Task: estimate the LAK on r2SCAN geometries result for an O atom (bonded to 1 In, 1 Ga and 1 Zn; 3.33 Å from the defect) at an O vacancy holding one H (charge -1; as H on metal; the missing O was bonded to 2 In and 1 Zn; nearest metals Zn at 1.4 Å, Ga at 1.5 Å, In at 2.4 Å, Zn at 2.9 Å and Zn at 3.5 Å) in a-InGaZnO4 obtained at a quenching rate of 3 K ps⁻¹ (remark: such values missed their lab check; a learned potential made the glass; metals trap two of the electrons, and in HSE06 such forms are almost never as stable as charge +1).
Answer: quadrupole coupling C_Q of ¹⁷O 4.76 MHz